DFT results

formula, space group, functional, volume per atom [Å³ per atom]
Ti₃Co₆Ni₂Pt, C2/m, MACE-MPA-0 (machine-learned potential), 12.2